Calculated properties

At the r2SCAN level, TlLaO3 (Pnma) shows a volume of 15.2 Å^3/atom.